Relaxed structures from a DFT study of these cases:
- a regular Si-Si bond with added H and OH near the interface of Si4O5N2 on Si(001)
- a regular Si-Si bond near the interface of Si4O5N2 on Si(001)

They can include metastable forms and reference structures, such as a clean host or a free molecule. Learned potentials proposed many of the starting structures, and made any amorphous part.

A periodic cell (H8N22O55Si154), relaxed in r2SCAN:
239
Lattice="11.5491 0 0 0 11.5491 0 -0.5436 -0.5228 28.8671" pbc="T T T"
H 6.477 3.646 0.24
O 10.913 7.259 0.17
O 0.385 11.341 0.313
O 3.291 11.312 0.321
Si 9.265 3.774 0.415
Si 10.292 11.397 0.519
Si 2.309 3.555 0.612
Si 4.931 11.236 0.633
O 5.141 5.999 0.678
Si 4.559 7.508 0.676
Si 5.243 3.388 0.961
Si 9.459 7.427 0.994
Si 2.259 7.587 1.021
Si 1.84 11.349 1.126
Si 9.526 1.779 1.781
O 5.556 8.087 1.828
Si 1.772 5.512 1.996
Si 9.537 9.556 1.962
Si 5.502 1.462 2.109
Si 9.266 5.454 2.137
Si 1.852 1.842 2.202
Si 5.387 5.299 2.193
Si 5.514 9.665 2.306
Si 1.803 9.421 2.385
Si 7.576 1.713 3.265
Si 11.346 1.873 3.368
Si 11.329 5.52 3.35
Si 7.603 9.65 3.398
Si 7.365 5.612 3.455
Si 11.321 9.448 3.514
Si 3.705 1.736 3.609
Si 3.55 5.608 3.572
Si 3.667 9.57 3.753
Si 7.483 3.643 4.744
Si 7.488 7.617 4.723
Si 7.578 -0.066 4.824
Si 11.354 3.701 4.834
Si 11.319 7.468 4.775
Si 11.351 11.458 4.759
Si 3.676 3.689 4.918
Si 3.651 7.543 4.922
Si 3.632 -0.083 5.043
Si 9.398 7.532 6.14
Si 1.651 -0.104 6.24
Si 9.476 -0.101 6.189
Si 1.718 3.681 6.228
Si 5.625 3.674 6.218
Si 9.404 3.696 6.161
Si 1.68 7.536 6.195
Si 5.621 7.558 6.194
Si 5.646 11.429 6.22
Si 9.408 5.627 7.54
Si 1.676 9.485 7.531
Si 9.441 9.483 7.509
Si 1.702 1.784 7.61
Si 5.611 1.768 7.595
Si 9.445 1.793 7.573
Si 1.724 5.625 7.576
Si 5.635 5.626 7.557
Si 5.603 9.487 7.554
Si 3.662 1.755 8.918
Si 7.525 1.762 8.944
Si 3.681 5.634 8.914
Si 11.34 5.631 8.93
Si 3.627 9.497 8.863
Si 7.529 9.494 8.907
Si 11.342 9.496 8.915
Si 11.351 1.781 8.965
Si 7.523 5.631 8.95
Si -0.187 -0.155 10.323
Si 3.645 -0.167 10.28
Si 7.516 -0.157 10.321
Si -0.185 3.698 10.301
Si 3.673 3.679 10.26
Si 7.514 3.684 10.278
Si -0.181 7.59 10.274
Si 3.648 7.599 10.251
Si 7.525 7.586 10.278
Si 9.428 3.647 11.623
Si 1.764 3.662 11.639
Si 5.588 3.688 11.63
Si 9.456 7.61 11.631
Si 5.574 7.664 11.606
Si 1.756 -0.168 11.692
Si 5.554 -0.159 11.66
Si 9.445 -0.15 11.69
Si 1.74 7.563 11.657
Si 9.475 5.618 12.847
Si 5.531 5.7 12.848
Si 5.557 1.76 13.018
Si 1.752 5.591 12.966
Si 1.742 1.759 13.063
Si 9.437 1.765 13.063
Si 1.799 9.465 13.085
Si 5.61 9.526 13.112
Si 9.443 9.497 13.08
Si 7.51 5.78 14.046
Si -0.217 5.441 14.253
Si 3.691 5.677 14.313
Si -0.186 1.712 14.445
Si 7.474 1.728 14.386
Si 3.671 1.815 14.441
Si -0.157 9.423 14.405
Si 3.71 9.461 14.532
Si 7.552 9.626 14.519
Si 7.327 3.863 15.291
Si -0.125 7.365 15.532
Si 7.528 7.551 15.599
Si -0.183 -0.233 15.816
Si 3.737 -0.098 15.823
Si -0.263 3.615 15.841
Si 3.612 3.81 15.752
Si 3.734 7.476 15.881
Si 7.624 -0.013 16.062
Si 9.069 3.86 16.751
Si 5.623 4.447 16.807
Si 9.489 7.082 16.78
Si 1.684 6.88 16.936
Si 1.75 0.173 17.033
Si 5.781 6.799 16.958
H 1.732 1.671 17.051
Si 1.705 4.371 17.075
Si 5.586 -0.041 17.316
N 9.29 5.427 17.419
Si 9.687 -0.036 17.486
O 8.307 2.758 17.782
O 1.371 7.846 18.237
O 5.368 10.107 18.211
N 5.66 1.341 18.439
O 6.044 3.953 18.353
N 9.783 7.63 18.419
O 10.246 1.121 18.546
O 6.286 6.967 18.518
O 9.487 10.233 18.466
Si 6.907 2.6 18.614
O 1.991 3.705 18.558
Si 9.71 6.003 18.954
Si 1.853 -0.059 19.37
Si 9.395 8.932 19.424
O 11.142 5.437 19.465
N 3.569 -0.109 19.62
O 3.422 8.662 19.567
Si 4.435 9.934 19.555
Si 1.813 8.369 19.695
Si 4.551 1.314 19.802
Si 7.145 7.056 19.893
Si 10.878 1.321 20.048
N 1.056 1.482 19.962
Si 1.937 3.032 20.039
N 7.806 8.662 20.011
O 7.414 2.328 20.119
N 8.496 5.92 20.133
N 1.194 9.985 20.067
N 3.497 2.517 20.583
O 1.367 7.095 20.686
O 7.571 -0.299 20.785
Si 0.456 5.693 20.823
O 10.377 9.02 20.769
O 5.422 9.702 20.814
O 10.611 -0.009 20.919
O 10.17 2.503 20.914
H 6.156 6.83 20.947
O 1.339 4.289 20.982
Si 7.028 9.749 21.061
Si 7.065 1.183 21.237
Si -0.099 10.189 21.187
N 5.385 1.148 21.351
Si 9.025 5.648 21.742
N 10.766 5.857 22.04
H 2.916 0.512 22.092
Si 3.899 1.599 22.085
O 8.638 4.157 22.236
Si 9.267 2.675 22.275
O 8.027 1.634 22.456
O 8.127 6.72 22.56
O 7.342 9.294 22.597
O 0.536 10.367 22.681
Si 7.25 7.841 23.314
O 5.656 7.474 23.356
O 10.179 2.453 23.589
O 3.975 2.021 23.658
H 1.308 4.715 23.714
Si 10.985 6.128 23.732
O 10.842 7.716 24.093
Si 1.021 10.883 24.165
N 0.879 5.403 24.318
O 3.227 8.152 24.302
O 2.523 -0.075 24.37
H 7.158 4.298 24.522
O 9.655 5.53 24.467
O 0.09 0.566 24.639
Si 4.702 7.564 24.656
Si 3.605 1.013 24.922
N 7.865 7.801 24.914
Si 10.525 1.669 24.951
N 7.052 5.131 25.084
N 0.881 9.49 25.138
Si 8.399 6.137 25.302
O 4.899 0.181 25.426
H 7.893 1.828 25.354
O 7.169 2.468 25.445
O 4.543 6.101 25.371
Si 10.926 8.733 25.359
O 9.797 9.886 25.445
Si 2.201 8.503 25.531
O 9.246 0.87 25.582
N 5.383 8.625 25.825
O 10.957 2.767 26.037
Si 1.402 5.522 25.965
Si 7.062 8.845 26.034
N 7.27 10.568 26.047
O 3.104 1.942 26.149
Si 5.712 5.248 26.13
O 1.828 7.065 26.175
Si 8.911 10.971 26.261
O 2.552 4.469 26.419
Si 5.867 -0.161 26.697
N 5.18 3.7 26.676
O 10.907 7.905 26.743
O 2.956 9.351 26.667
Si 6.576 2.688 26.939
N 8.884 6.159 26.934
Si 3.519 3.281 27.006
N 0.046 5.25 27.009
Si 4.439 9.029 27.191
Si -0.313 3.611 27.384
O 6.28 6.072 27.424
Si 10.479 6.493 27.431
O 6.208 1.205 27.498
O 7.476 8.395 27.544
O 9.234 11.014 27.844
Si 7.636 6.808 27.938
N 5.089 10.434 27.917
O 7.673 3.258 28.011
O 0.89 2.831 28.116
O 4.339 7.788 28.194
O 10.093 3.606 28.503
H 1.218 7.321 28.526
N 3.341 2.997 28.727

A periodic cell (H8N22O55Si154, charge +2), relaxed in r2SCAN:
239
Lattice="11.5491 0 0 0 11.5491 0 -0.5436 -0.5228 28.8671" pbc="T T T"
O 10.902 7.231 0.117
O 0.397 11.321 0.322
O 3.312 11.283 0.362
Si 9.29 3.769 0.481
H 6.311 4.019 0.498
Si 4.428 7.431 0.544
Si 10.3 11.379 0.525
Si 2.238 3.521 0.623
Si 4.94 11.2 0.639
Si 5.158 3.193 0.771
O 5.073 5.923 0.757
Si 2.157 7.584 0.94
Si 9.473 7.421 0.967
Si 1.839 11.329 1.139
Si 9.567 1.767 1.795
O 5.391 7.87 1.928
Si 1.805 5.511 1.984
Si 9.561 9.534 1.958
Si 9.39 5.472 2.149
Si 5.497 1.466 2.193
Si 1.841 1.821 2.221
Si 5.515 6.105 2.376
Si 1.806 9.393 2.381
Si 5.512 9.569 2.373
Si 7.617 1.726 3.274
Si 11.35 1.854 3.402
Si 11.401 5.529 3.399
Si 7.631 9.589 3.399
Si 7.518 5.631 3.498
Si 11.33 9.427 3.527
Si 3.582 5.606 3.583
Si 3.666 1.737 3.651
Si 3.648 9.53 3.78
Si 7.486 3.638 4.759
Si 11.35 7.469 4.812
Si 7.539 7.62 4.803
Si 11.362 11.438 4.772
Si 7.565 11.459 4.805
Si 3.705 3.694 4.94
Si 11.378 3.693 4.853
Si 3.65 7.53 4.99
Si 3.636 11.443 5.058
Si 1.736 3.687 6.245
Si 5.642 3.675 6.242
Si 9.419 3.701 6.169
Si 5.639 7.543 6.23
Si 9.446 7.53 6.198
Si 5.653 11.414 6.226
Si 9.471 11.433 6.18
Si 1.679 7.53 6.251
Si 1.655 11.433 6.256
Si 9.452 9.492 7.534
Si 1.72 1.78 7.615
Si 5.62 1.756 7.601
Si 9.446 1.784 7.565
Si 1.732 5.614 7.612
Si 5.646 5.617 7.59
Si 9.421 5.614 7.571
Si 1.692 9.488 7.563
Si 5.613 9.483 7.576
Si 3.673 1.747 8.928
Si 7.534 1.754 8.947
Si 3.689 5.627 8.941
Si 3.64 9.493 8.886
Si 7.54 9.488 8.925
Si 11.351 9.498 8.937
Si 11.356 1.777 8.959
Si 7.535 5.623 8.975
Si 11.348 5.62 8.959
Si -0.18 -0.15 10.332
Si 3.653 -0.169 10.295
Si 7.52 -0.16 10.33
Si -0.182 3.683 10.311
Si 3.681 3.668 10.274
Si 7.518 3.671 10.288
Si -0.179 7.587 10.288
Si 3.654 7.595 10.27
Si 7.53 7.582 10.295
Si 9.43 3.636 11.63
Si 1.766 3.651 11.645
Si 5.594 3.679 11.639
Si 9.459 7.607 11.643
Si 5.579 7.661 11.62
Si 1.76 -0.168 11.7
Si 5.56 -0.162 11.67
Si 9.449 -0.152 11.696
Si 1.742 7.56 11.668
Si 9.475 5.61 12.848
Si 5.532 5.692 12.851
Si 5.559 1.754 13.026
Si 1.749 5.583 12.967
Si 1.743 1.754 13.071
Si 9.437 1.76 13.07
Si 1.797 9.464 13.089
Si 5.612 9.523 13.12
Si 9.444 9.495 13.085
Si 7.51 5.775 14.046
Si -0.219 5.432 14.252
Si 3.687 5.671 14.31
Si -0.188 1.708 14.448
Si 7.474 1.721 14.391
Si 3.671 1.811 14.444
Si -0.158 9.421 14.408
Si 3.708 9.46 14.532
Si 7.552 9.627 14.523
Si 7.319 3.857 15.285
Si -0.131 7.359 15.524
Si 7.522 7.549 15.593
Si 3.604 3.807 15.749
Si -0.189 -0.234 15.816
Si 3.732 -0.101 15.82
Si -0.27 3.61 15.841
Si 3.726 7.473 15.872
Si 7.621 -0.015 16.065
Si 9.058 3.852 16.748
Si 5.614 4.448 16.797
Si 9.481 7.077 16.77
Si 5.769 6.8 16.946
Si 1.678 6.874 16.925
Si 1.744 0.178 17.025
H 1.728 1.677 17.036
Si 1.697 4.368 17.068
Si 5.579 -0.042 17.311
N 9.273 5.423 17.407
Si 9.681 -0.037 17.488
O 8.296 2.753 17.777
O 1.362 7.84 18.221
O 5.359 10.107 18.203
O 6.033 3.959 18.342
N 5.649 1.343 18.428
N 9.776 7.623 18.408
O 6.263 6.973 18.507
O 9.487 10.225 18.456
O 10.231 1.11 18.557
Si 6.893 2.605 18.606
O 1.979 3.705 18.552
Si 9.694 5.998 18.94
Si 1.838 -0.059 19.357
O 11.124 5.424 19.449
Si 9.392 8.926 19.411
Si 4.42 9.933 19.543
N 3.554 -0.11 19.611
O 3.413 8.657 19.558
Si 1.804 8.366 19.678
Si 4.536 1.312 19.785
Si 7.128 7.065 19.875
N 1.041 1.48 19.957
Si 1.919 3.029 20.029
N 7.798 8.664 19.994
N 1.181 9.981 20.042
Si 10.865 1.312 20.057
O 7.385 2.349 20.118
N 8.476 5.927 20.122
N 3.482 2.517 20.572
O 1.351 7.092 20.67
O 7.561 -0.284 20.752
Si 0.444 5.69 20.798
O 10.367 9.01 20.76
O 5.411 9.703 20.802
O 10.62 -0.014 20.947
O 10.141 2.494 20.912
H 6.147 6.844 20.939
O 1.321 4.286 20.975
Si 7.018 9.766 21.023
Si 7.041 1.19 21.221
Si -0.099 10.17 21.174
N 5.363 1.136 21.34
Si 9.007 5.643 21.72
N 10.744 5.861 22.013
H 2.879 0.524 22.093
Si 3.879 1.597 22.062
O 8.613 4.162 22.237
Si 9.233 2.67 22.267
O 7.986 1.641 22.452
O 8.095 6.693 22.578
O 7.335 9.316 22.569
O 0.565 10.29 22.667
Si 7.249 7.874 23.278
O 5.656 7.477 23.36
O 3.975 2.011 23.646
O 10.141 2.455 23.582
H 1.229 4.668 23.701
Si 10.979 6.154 23.687
O 10.852 7.741 24.048
H 6.767 4.971 24.066
Si 1.036 10.859 24.129
N 0.868 5.417 24.279
O 3.221 8.178 24.324
O 2.555 -0.131 24.373
O 0.121 0.572 24.522
O 9.657 5.566 24.458
Si 4.696 7.591 24.647
Si 3.607 0.993 24.89
Si 10.542 1.648 24.91
N 7.865 7.835 24.885
N 7.023 5.139 25.035
N 0.879 9.498 25.166
H 7.543 3.481 25.269
Si 8.389 6.179 25.253
Si 10.919 8.733 25.332
O 4.918 0.209 25.439
O 4.53 6.114 25.363
O 9.773 9.856 25.455
Si 2.185 8.496 25.552
O 9.365 0.846 25.66
O 7.508 2.632 25.762
N 5.39 8.637 25.825
O -0.455 2.756 25.944
Si 1.362 5.513 25.924
Si 7.077 8.871 26.02
O 3.09 1.928 26.119
Si 5.683 5.262 26.125
N 7.28 10.593 26.072
O 1.815 7.043 26.173
Si 8.938 10.985 26.27
O 2.524 4.467 26.398
Si 5.886 -0.129 26.7
N 5.164 3.711 26.707
O 10.881 7.86 26.693
O 2.95 9.274 26.743
Si 3.491 3.278 26.93
N 8.838 6.123 26.897
N 0.023 5.219 26.985
Si 6.602 2.753 27.072
Si 4.467 9.04 27.19
Si -0.355 3.576 27.313
O 6.269 6.022 27.442
Si 10.447 6.456 27.374
O 6.169 1.253 27.526
O 7.461 8.376 27.53
Si 7.624 6.793 27.918
N 5.094 10.455 27.927
O 9.215 10.958 27.873
O 0.779 2.811 28.174
O 9.931 3.539 28.295
O 4.485 7.825 28.267
O 7.442 3.312 28.361
H 1.119 7.355 28.458
N 3.268 2.941 28.672

A periodic cell (H8N22O55Si154, charge +2), relaxed in r2SCAN:
239
Lattice="11.5491 0 0 0 11.5491 0 -0.5436 -0.5228 28.8671" pbc="T T T"
O 10.897 7.246 0.152
H 6.432 3.592 0.259
O 0.383 11.338 0.357
O 3.296 11.318 0.359
Si 9.283 3.791 0.462
Si 10.285 11.382 0.536
Si 2.29 3.548 0.613
Si 4.942 11.252 0.621
O 5.149 5.999 0.69
Si 4.573 7.512 0.673
Si 5.2 3.374 0.973
Si 9.453 7.416 0.982
Si 2.266 7.587 1.01
Si 1.841 11.349 1.144
Si 9.531 1.778 1.809
O 5.554 8.091 1.842
Si 1.776 5.517 2.015
Si 9.532 9.539 1.986
Si 5.499 1.458 2.143
Si 1.846 1.848 2.238
Si 5.394 5.297 2.196
Si 9.3 5.466 2.176
Si 5.52 9.667 2.32
Si 1.805 9.402 2.404
Si 7.58 1.715 3.282
Si 11.342 1.869 3.39
Si 11.346 5.527 3.378
Si 7.604 9.649 3.418
Si 7.375 5.603 3.462
Si 11.32 9.449 3.526
Si 3.702 1.725 3.631
Si 3.556 5.598 3.578
Si 3.664 9.567 3.764
Si 7.488 7.612 4.736
Si 7.579 -0.067 4.843
Si 7.486 3.643 4.763
Si 11.334 7.471 4.803
Si 11.352 11.45 4.787
Si 3.677 3.687 4.939
Si 11.357 3.704 4.86
Si 3.66 7.533 4.936
Si 3.632 11.451 5.072
Si 9.398 7.536 6.148
Si 9.471 -0.101 6.208
Si 1.721 3.68 6.244
Si 5.627 3.671 6.23
Si 9.405 3.697 6.176
Si 1.69 7.54 6.211
Si 5.625 7.556 6.206
Si 5.65 11.428 6.237
Si 1.649 -0.107 6.263
Si 9.412 5.629 7.548
Si 9.441 9.481 7.52
Si 1.707 1.784 7.627
Si 5.61 1.77 7.61
Si 9.448 1.796 7.587
Si 1.729 5.624 7.59
Si 5.63 5.625 7.568
Si 1.689 9.482 7.554
Si 5.606 9.485 7.568
Si 3.664 1.754 8.933
Si 3.682 5.636 8.925
Si 11.34 5.637 8.935
Si 3.636 9.497 8.88
Si 7.53 9.494 8.916
Si 11.34 9.496 8.922
Si 7.526 1.762 8.951
Si 11.35 1.782 8.974
Si 7.524 5.636 8.952
Si -0.181 -0.155 10.325
Si 3.649 -0.165 10.293
Si 7.517 -0.155 10.324
Si -0.181 3.703 10.3
Si 3.671 3.682 10.267
Si 7.512 3.688 10.277
Si -0.178 7.59 10.278
Si 3.65 7.598 10.261
Si 7.524 7.585 10.281
Si 9.427 3.649 11.62
Si 1.761 3.666 11.645
Si 5.589 3.691 11.632
Si 9.454 7.615 11.632
Si 5.577 7.666 11.615
Si 1.753 -0.167 11.699
Si 5.559 -0.158 11.669
Si 9.446 -0.15 11.687
Si 1.739 7.57 11.664
Si 9.476 5.62 12.839
Si 5.524 5.7 12.848
Si 5.558 1.767 13.018
Si 1.751 5.597 12.962
Si 1.742 1.762 13.061
Si 9.44 1.764 13.054
Si 1.799 9.468 13.09
Si 5.61 9.527 13.114
Si 9.444 9.5 13.077
Si 7.511 5.782 14.047
Si -0.219 5.443 14.255
Si 3.685 5.682 14.319
Si -0.189 1.714 14.447
Si 7.479 1.727 14.389
Si 3.667 1.817 14.444
Si -0.162 9.428 14.412
Si 3.709 9.468 14.537
Si 7.553 9.632 14.522
Si 7.319 3.863 15.282
Si -0.123 7.367 15.529
Si 7.527 7.555 15.592
Si 3.606 3.812 15.746
Si -0.184 -0.226 15.816
Si 3.731 -0.093 15.823
Si -0.261 3.619 15.834
Si 3.733 7.483 15.881
Si 7.623 -0.009 16.064
Si 9.06 3.858 16.757
Si 5.619 4.454 16.803
Si 9.487 7.08 16.785
Si 1.681 6.885 16.942
Si 1.745 0.179 17.041
H 1.721 1.678 17.036
Si 5.78 6.808 16.959
Si 1.704 4.372 17.082
Si 5.578 -0.035 17.322
N 9.285 5.425 17.414
Si 9.69 -0.029 17.503
O 8.295 2.757 17.772
O 1.362 7.854 18.23
O 5.36 10.109 18.199
O 6.04 3.961 18.34
N 5.649 1.348 18.432
N 9.782 7.628 18.414
O 6.29 6.969 18.509
O 9.495 10.226 18.455
O 10.235 1.126 18.56
Si 6.895 2.604 18.614
O 1.987 3.696 18.553
Si 9.706 6.002 18.957
Si 1.844 -0.057 19.38
Si 9.399 8.931 19.425
O 11.139 5.435 19.455
Si 4.427 9.934 19.549
N 3.561 -0.108 19.61
O 3.417 8.66 19.553
Si 1.809 8.372 19.694
Si 4.54 1.315 19.803
Si 7.143 7.064 19.892
N 1.046 1.481 19.964
Si 1.928 3.03 20.042
N 7.805 8.668 19.999
Si 10.868 1.32 20.069
O 7.397 2.343 20.117
N 8.491 5.926 20.133
N 1.189 9.986 20.062
N 3.489 2.517 20.581
O 1.362 7.093 20.675
O 7.563 -0.284 20.753
Si 0.452 5.693 20.818
O 10.378 9.013 20.765
O 5.42 9.703 20.801
O 10.608 -0.018 20.929
O 10.154 2.499 20.931
H 6.147 6.841 20.94
O 1.33 4.288 20.974
Si 7.026 9.765 21.04
Si 7.053 1.19 21.232
Si -0.098 10.181 21.195
N 5.373 1.144 21.347
Si 9.022 5.647 21.742
N 10.761 5.858 22.032
H 2.903 0.516 22.095
Si 3.89 1.599 22.087
O 8.619 4.162 22.24
Si 9.245 2.673 22.293
O 8.001 1.639 22.455
O 8.103 6.71 22.564
O 7.346 9.316 22.577
O 0.552 10.341 22.681
Si 7.258 7.873 23.299
O 5.666 7.48 23.359
O 10.143 2.458 23.609
O 3.973 2.024 23.66
Si 10.995 6.14 23.72
H 1.217 4.623 23.762
H 6.779 4.982 24.072
O 10.866 7.726 24.077
Si 1.025 10.889 24.161
N 0.882 5.405 24.312
O 3.227 8.172 24.308
O 2.54 -0.092 24.379
O 9.653 5.555 24.452
O 0.109 0.594 24.576
Si 4.699 7.582 24.65
Si 3.609 1.011 24.921
N 7.88 7.825 24.895
Si 10.518 1.663 24.96
N 7.03 5.145 25.042
H 7.503 3.449 25.179
N 0.879 9.504 25.157
O 4.534 6.099 25.343
Si 8.399 6.168 25.275
O 4.92 0.202 25.423
Si 10.928 8.733 25.353
Si 2.197 8.512 25.539
O 9.785 9.861 25.456
O 7.433 2.585 25.63
O 9.345 0.845 25.693
N 5.391 8.624 25.827
O 11.021 2.787 26
Si 1.397 5.521 25.961
Si 7.073 8.853 26.029
Si 5.682 5.254 26.128
N 7.283 10.566 26.052
O 3.108 1.935 26.157
O 1.825 7.065 26.172
Si 8.928 10.969 26.278
O 2.547 4.467 26.431
Si 5.898 -0.143 26.68
N 5.18 3.702 26.694
O 10.893 7.88 26.726
O 2.958 9.341 26.689
N 8.86 6.125 26.914
Si 6.615 2.727 27.006
Si 3.517 3.277 27.001
N 0.048 5.242 27.019
Si 4.451 9.041 27.188
Si -0.321 3.6 27.364
O 6.276 6.04 27.424
Si 10.464 6.472 27.409
O 6.262 1.219 27.475
O 7.472 8.374 27.539
Si 7.626 6.791 27.924
N 5.094 10.459 27.913
O 9.208 10.933 27.883
O 0.851 2.813 28.148
O 7.575 3.332 28.193
O 4.375 7.806 28.21
O 10.054 3.586 28.456
H 1.202 7.329 28.527
N 3.314 2.989 28.736

A periodic cell (H8N22O55Si154, charge +2), relaxed in r2SCAN:
239
Lattice="11.5491 0 0 0 11.5491 0 -0.5436 -0.5228 28.8671" pbc="T T T"
O 10.887 7.223 0.156
O 0.398 11.341 0.286
O 3.303 11.332 0.328
Si 10.304 11.394 0.507
Si 9.244 3.769 0.638
O 5.17 5.922 0.607
Si 4.56 7.449 0.64
Si 4.931 11.152 0.606
Si 2.104 3.561 0.725
Si 9.461 7.432 1.01
Si 2.261 7.556 1.004
Si 1.839 11.332 1.115
Si 4.906 3.247 1.234
O 5.561 8 1.802
Si 9.612 1.748 1.857
Si 9.56 9.562 1.964
Si 5.676 1.341 2.051
Si 1.757 5.535 2.066
Si 1.82 1.804 2.246
Si 5.429 5.282 2.163
Si 9.353 5.499 2.231
Si 5.531 9.586 2.285
Si 1.819 9.402 2.367
Si 7.665 1.705 3.325
Si 7.619 9.625 3.386
Si 3.769 1.82 3.532
Si 11.372 1.843 3.471
Si 7.4 5.584 3.471
Si 11.368 5.556 3.458
Si 11.345 9.442 3.519
Si 3.589 5.62 3.575
Si 3.689 9.561 3.726
Si 7.494 7.605 4.73
Si 7.507 3.636 4.782
Si 11.347 7.5 4.833
Si 7.606 11.446 4.838
Si 11.38 11.426 4.804
Si 3.716 3.714 4.933
Si 11.382 3.703 4.888
Si 3.681 7.557 4.931
Si 3.699 -0.065 4.982
Si 1.718 -0.082 6.221
Si 5.674 -0.112 6.221
Si 5.65 3.675 6.247
Si 9.428 3.694 6.2
Si 1.717 7.546 6.22
Si 9.405 7.53 6.16
Si 5.64 7.562 6.211
Si 9.497 11.427 6.214
Si 1.756 3.688 6.252
Si 1.736 9.505 7.533
Si 9.45 9.474 7.534
Si 1.737 1.784 7.62
Si 5.63 1.765 7.611
Si 9.46 1.78 7.59
Si 1.755 5.634 7.597
Si 5.653 5.633 7.576
Si 9.423 5.63 7.564
Si 5.616 9.493 7.564
Si 3.686 1.755 8.937
Si 3.703 5.638 8.936
Si 11.363 5.634 8.941
Si 3.657 9.502 8.889
Si 7.54 9.501 8.924
Si 11.375 9.505 8.906
Si 7.542 1.76 8.96
Si 11.376 1.777 8.968
Si 7.538 5.635 8.97
Si -0.168 -0.154 10.327
Si 3.664 -0.163 10.3
Si 7.527 -0.154 10.338
Si -0.167 3.696 10.303
Si 3.692 3.68 10.274
Si 7.526 3.684 10.29
Si -0.156 7.599 10.273
Si 3.667 7.602 10.271
Si 7.533 7.592 10.292
Si 9.444 3.648 11.625
Si 1.777 3.662 11.645
Si 5.603 3.689 11.643
Si 9.474 7.621 11.629
Si 5.589 7.667 11.626
Si 1.768 -0.166 11.701
Si 5.569 -0.155 11.678
Si 9.462 -0.148 11.695
Si 1.754 7.567 11.668
Si 9.489 5.623 12.841
Si 5.541 5.7 12.859
Si 5.567 1.763 13.03
Si 1.759 5.591 12.97
Si 1.75 1.761 13.069
Si 9.448 1.768 13.066
Si 1.808 9.469 13.093
Si 5.619 9.53 13.126
Si 9.455 9.501 13.085
Si 7.525 5.782 14.046
Si -0.21 5.44 14.254
Si 3.695 5.678 14.318
Si -0.179 1.715 14.449
Si 7.485 1.729 14.391
Si 3.677 1.819 14.446
Si -0.149 9.426 14.411
Si 3.716 9.466 14.539
Si 7.561 9.632 14.525
Si 7.332 3.865 15.29
Si -0.122 7.366 15.531
Si 7.531 7.554 15.596
Si -0.183 -0.229 15.818
Si 3.737 -0.093 15.826
Si -0.263 3.616 15.845
Si 3.611 3.812 15.755
Si 3.731 7.479 15.88
Si 7.626 -0.008 16.069
Si 9.066 3.856 16.757
Si 5.623 4.451 16.801
Si 9.488 7.083 16.774
Si 5.775 6.803 16.945
Si 1.683 6.877 16.935
Si 1.748 0.183 17.032
H 1.732 1.682 17.05
Si 1.704 4.372 17.076
Si 5.582 -0.035 17.319
N 9.284 5.428 17.416
Si 9.683 -0.032 17.487
O 8.302 2.761 17.794
O 1.362 7.834 18.239
O 5.356 10.113 18.213
O 6.037 3.961 18.35
N 5.653 1.345 18.449
N 9.778 7.631 18.415
O 6.269 6.977 18.509
O 9.486 10.235 18.467
O 10.236 1.117 18.557
Si 6.897 2.609 18.619
O 1.982 3.712 18.565
Si 9.701 6.006 18.946
Si 1.838 -0.054 19.364
Si 9.392 8.934 19.417
O 11.126 5.433 19.469
N 3.553 -0.104 19.631
O 3.409 8.662 19.571
Si 4.417 9.938 19.551
Si 1.801 8.369 19.692
Si 4.538 1.316 19.803
Si 7.132 7.069 19.875
N 1.042 1.485 19.967
Si 1.918 3.035 20.04
N 7.798 8.669 20.003
Si 10.865 1.318 20.056
O 7.387 2.348 20.133
N 8.481 5.933 20.127
N 1.179 9.986 20.055
N 3.48 2.522 20.591
O 1.347 7.099 20.694
O 7.557 -0.285 20.78
Si 0.446 5.694 20.818
O 10.362 9.017 20.771
O 5.406 9.706 20.812
O 10.612 -0.006 20.946
O 10.143 2.499 20.915
H 6.151 6.846 20.94
O 1.322 4.289 20.991
Si 7.011 9.763 21.033
Si 7.042 1.193 21.238
Si -0.106 10.181 21.179
N 5.362 1.148 21.366
Si 9.007 5.637 21.721
N 10.742 5.848 22.038
H 2.886 0.525 22.121
Si 3.874 1.607 22.08
O 8.604 4.158 22.237
Si 9.237 2.671 22.27
O 7.991 1.642 22.469
O 8.088 6.675 22.588
O 7.311 9.297 22.581
O 0.547 10.316 22.678
O 5.635 7.43 23.343
Si 7.226 7.848 23.272
O 10.153 2.469 23.586
O 3.95 2.032 23.673
Si 10.959 6.107 23.72
H 1.189 4.595 23.751
H 6.8 4.885 24.081
O 10.825 7.688 24.11
Si 0.998 10.861 24.152
N 0.833 5.348 24.327
O 3.176 8.116 24.303
O 2.507 -0.097 24.409
O 9.622 5.519 24.471
O 0.069 0.552 24.581
Si 4.661 7.562 24.617
Si 3.594 0.996 24.904
Si 10.486 1.641 24.922
N 7.831 7.806 24.886
N 7.015 5.095 25.052
N 0.851 9.475 25.154
O 4.503 6.061 25.335
Si 8.384 6.177 25.269
O 4.908 0.203 25.414
Si 10.894 8.72 25.363
Si 2.146 8.458 25.537
O 9.748 9.845 25.471
O 9.25 0.842 25.577
H 7.556 3.654 25.59
N 5.359 8.593 25.796
O 11.013 2.717 26.004
Si 1.306 5.472 25.978
Si 7.039 8.854 26.011
O 7.555 2.809 26.115
Si 5.693 5.319 26.118
N 7.246 10.57 26.052
O 3.152 1.93 26.178
O 1.773 7.007 26.171
Si 8.896 10.985 26.256
O 2.467 4.427 26.503
Si 5.852 -0.167 26.687
O 10.876 7.881 26.747
O 2.921 9.276 26.685
N 8.826 6.152 26.911
N -0.054 5.197 27.014
Si 3.345 3.217 27.119
N 5.11 3.83 27.065
Si 4.421 8.989 27.166
Si 6.596 2.719 27.367
Si -0.499 3.568 27.362
O 6.289 6.05 27.421
Si 10.431 6.475 27.416
O 6.132 1.2 27.536
O 7.431 8.396 27.53
Si 7.634 6.832 27.948
N 5.066 10.401 27.884
O 9.194 11.019 27.856
H 5.07 4.364 27.967
O 9.697 3.506 28.239
O 4.365 7.733 28.166
O 0.641 2.858 28.268
H 1.208 7.255 28.508
N 3.182 2.929 28.83
O 7.18 3.235 28.789
